Computed values

[PBEsol] Zr2WRu3Si3 (Amm2), +3% (001) biaxial strain, out-of-plane dimension fixed: density of states within about 0.2 eV of the Fermi level = 0.625 states/eV per atom, energy relative to the unstrained cell = 39.74 meV/atom, mean in-plane stress, positive in tension = 13.27 GPa
[SCAN] HfV2WO10 (P4), at 10 GPa (remark: doubtful): hole mass (harmonic mean over directions) = 0.549 m_e
[r2SCAN] CoOF (P41212), AFM ↑↑↓↓: largest spin moment on one atom = 1.879 μB, energy relative to the parallel start = -54.55 meV per Co atom
[r2SCAN] ordered SnPbSe0.5Te1.5 (I4/mmm): density = 7.121 g/cm³, mean distance to the nearest neighbour = 3.132 Å, lattice constant a = 6.390 Å, lattice constant c = 12.72 Å, mean distance from the Pb site to its 6 nearest neighbours = 3.192 Å